Calculated properties

formula	symmetry	functional	remark	result
Sb2InGaS6	R3	PET-OMat-S (machine-learned potential)	-	maximum zone-centre phonon frequency ω_max of the modelled cell 311.3 1/cm
LaRuC2	Cmcm	WC	doubtful: it includes the strain energy of another functional's geometry	formation energy -0.22 eV atom⁻¹